PBEsol predicts that trigonal BaZrWO6 (space group P312) has an elastic constant C13 of 50.40 GPa, an elastic constant C33 of 89.09 GPa, an elastic constant C44 of 30.42 GPa, a Poisson's ratio (Hill average) of 0.328, a longitudinal speed of sound in a polycrystal of 4.797 km/s and a transverse speed of sound in a polycrystal of 2.428 km/s.

HSE12s predicts that ScAg2GaS4 (space group I-4) has an elastic constant C13 of 54.01 GPa, an elastic constant C33 of 76.03 GPa, an elastic constant C44 of 20.19 GPa, a Poisson's ratio (Hill average) of 0.379, a longitudinal speed of sound in a polycrystal of 4.439 km/s and a transverse speed of sound in a polycrystal of 1.960 km/s.

HSE06 gives CaMgBiH (space group P4/nmm) an elastic constant C13 of 22.75 GPa, an elastic constant C33 of 57.85 GPa, an elastic constant C44 of 24.21 GPa, a Poisson's ratio (Hill average) of 0.242, a longitudinal speed of sound in a polycrystal of 3.699 km/s and a transverse speed of sound in a polycrystal of 2.159 km/s.

PBEsol predicts that rhombohedral Be2Zn3SSe4 (space group R3m) has an elastic constant C13 of 40.93 GPa, an elastic constant C33 of 146.0 GPa, an elastic constant C44 of 32.03 GPa, a Poisson's ratio (Hill average) of 0.285, a longitudinal speed of sound in a polycrystal of 5.036 km/s and a transverse speed of sound in a polycrystal of 2.764 km/s.

PBEsol gives GaAl4As2P3 (space group I-4m2) an elastic constant C13 of 60.51 GPa, an elastic constant C33 of 118.0 GPa, an elastic constant C44 of 56.94 GPa, a Poisson's ratio (Hill average) of 0.268, a Vickers hardness (empirical estimate) of 6.654 GPa and a longitudinal speed of sound in a polycrystal of 6.528 km/s.

LDA gives BeMgSe2 (space group P-4m2) an elastic constant C13 of 51.93 GPa, an elastic constant C33 of 106.4 GPa, an elastic constant C44 of 30.18 GPa, a Poisson's ratio (Hill average) of 0.320, a longitudinal speed of sound in a polycrystal of 5.111 km/s and a transverse speed of sound in a polycrystal of 2.631 km/s.

LDA gives MgLuNO (space group P4/mmm) an elastic constant C13 of 93.75 GPa, an elastic constant C33 of 409.9 GPa, an elastic constant C44 of 136.6 GPa, a Poisson's ratio (Hill average) of 0.195, a longitudinal speed of sound in a polycrystal of 6.631 km/s and a transverse speed of sound in a polycrystal of 4.080 km/s.

PBEsol predicts that SrGdZn2Ga2 (space group P-3m1) has an elastic constant C13 of 29.45 GPa, an elastic constant C33 of 73.08 GPa, an elastic constant C44 of 30.29 GPa, a largest spin moment on one atom of 6.946 μB, a Poisson's ratio (Hill average) of 0.210 and a longitudinal speed of sound in a polycrystal of 4.084 km/s.

LDA gives tetragonal NbPd (space group P4/mmm) an elastic constant C13 of 167.4 GPa, an elastic constant C33 of 367.3 GPa, an elastic constant C44 of 130.6 GPa, a Poisson's ratio (Hill average) of 0.331, a longitudinal speed of sound in a polycrystal of 5.722 km/s and a transverse speed of sound in a polycrystal of 2.879 km/s.

PBEsol gives rhombohedral Cs2K2ZnAs2 (space group R-3m) an elastic constant C13 of 4.58 GPa, an elastic constant C33 of 36.86 GPa, an elastic constant C44 of 5.00 GPa, a Poisson's ratio (Hill average) of 0.277, a longitudinal speed of sound in a polycrystal of 2.648 km/s and a transverse speed of sound in a polycrystal of 1.470 km/s.

optB88-vdW predicts that rhombohedral ordered In0.25Al0.75P0.5Sb0.5 (space group R3m) has an elastic constant C13 of 29.75 GPa, an elastic constant C33 of 116.4 GPa, an elastic constant C44 of 27.50 GPa, a Poisson's ratio (Hill average) of 0.265, a Vickers hardness (empirical estimate) of 4.815 GPa and a longitudinal speed of sound in a polycrystal of 5.096 km/s.

PBEsol predicts that tetragonal ScCu2Ga (space group P4/mmm) has an elastic constant C13 of 100.1 GPa, an elastic constant C33 of 150.7 GPa, an elastic constant C44 of 25.98 GPa, a Drude plasma energy (mean over directions) of 5.130 eV, a Drude plasma energy (in the basal plane) of 5.398 eV and a Drude plasma energy (along c) of 4.547 eV.

PBEsol gives hexagonal VCoSi (space group P-62m) an elastic constant C13 of 183.3 GPa, an elastic constant C33 of 285.5 GPa, an elastic constant C44 of 140.6 GPa, a largest spin moment on one atom of 0.073 μB, a Poisson's ratio (Hill average) of 0.290 and a longitudinal speed of sound in a polycrystal of 7.581 km/s.

PBEsol gives rhombohedral ordered Na0.5Li0.5SnBr3 (space group R3) an elastic constant C13 of 14.12 GPa, an elastic constant C33 of 24.01 GPa, an elastic constant C44 of 7.42 GPa, a Poisson's ratio (Hill average) of 0.370, a longitudinal speed of sound in a polycrystal of 2.448 km/s and a transverse speed of sound in a polycrystal of 1.112 km/s.

HSE06 predicts that rhombohedral Cs4PI (space group R-3m) has an elastic constant C13 of 4.85 GPa, an elastic constant C33 of 10.52 GPa, an elastic constant C44 of 3.83 GPa, a Poisson's ratio (Hill average) of 0.304, a longitudinal speed of sound in a polycrystal of 1.905 km/s and a transverse speed of sound in a polycrystal of 1.012 km/s.

HSE06 predicts that cubic VCu3 (space group Fm-3m) has an elastic constant C13 of 147.9 GPa, an elastic constant C33 of 179.7 GPa, an elastic constant C44 of 117.2 GPa and a Poisson's ratio (Hill average) of 0.344.

PBEsol predicts that tetragonal GdAgGa2Al (space group I-4m2) has an elastic constant C13 of 59.61 GPa, an elastic constant C33 of 177.9 GPa, an elastic constant C44 of 62.86 GPa, a largest spin moment on one atom of 6.985 μB, a Poisson's ratio (Hill average) of 0.245 and a longitudinal speed of sound in a polycrystal of 4.619 km/s.

HSE06 predicts that tetragonal TaMo2Ga (space group P4/mmm) has an elastic constant C13 of 142.5 GPa, an elastic constant C33 of 442.4 GPa, an elastic constant C44 of 94.34 GPa, a Poisson's ratio (Hill average) of 0.294, a longitudinal speed of sound in a polycrystal of 5.606 km/s and a transverse speed of sound in a polycrystal of 3.027 km/s.

PBEsol gives rhombohedral ordered Ga0.8Al0.2P0.6As0.4 (space group R3m) an elastic constant C13 of 38.10 GPa, an elastic constant C33 of 159.7 GPa, an elastic constant C44 of 41.94 GPa, a Poisson's ratio (Hill average) of 0.249, a Vickers hardness (empirical estimate) of 7.181 GPa and a longitudinal speed of sound in a polycrystal of 5.749 km/s.

LDA gives trigonal ordered In0.5Ga0.5S0.75Se0.25 (space group P3m1) an elastic constant C13 of 13.12 GPa, an elastic constant C33 of 40.76 GPa, an elastic constant C44 of 9.14 GPa and a Poisson's ratio (Hill average) of 0.270.

PBEsol gives tetragonal Fe3Si4 (space group I4/mmm) an elastic constant C13 of 134.5 GPa, an elastic constant C33 of 408.8 GPa, an elastic constant C44 of 49.96 GPa, a largest spin moment on one atom of 0.764 μB, a Poisson's ratio (Hill average) of 0.341 and a longitudinal speed of sound in a polycrystal of 7.290 km/s.

r2SCAN predicts that rhombohedral ordered LiZnP0.5Sb0.5 (space group R3m) has an elastic constant C13 of 26.26 GPa, an elastic constant C33 of 124.0 GPa, an elastic constant C44 of 38.64 GPa, a Poisson's ratio (Hill average) of 0.223, a longitudinal speed of sound in a polycrystal of 4.882 km/s and a transverse speed of sound in a polycrystal of 2.914 km/s.

rev-vdW-DF2 predicts that trigonal ordered Ga0.5Al0.5Se0.5S0.5 (space group P3m1) has an elastic constant C13 of 11.62 GPa, an elastic constant C33 of 30.57 GPa, an elastic constant C44 of 8.15 GPa and a Poisson's ratio (Hill average) of 0.259.

rVV10 predicts that trigonal CrGa2Se4 (space group P-3m1) has an elastic constant C13 of 20.01 GPa, an elastic constant C33 of 61.78 GPa, an elastic constant C44 of 8.61 GPa, a largest spin moment on one atom of 3.368 μB and a Poisson's ratio (Hill average) of 0.345.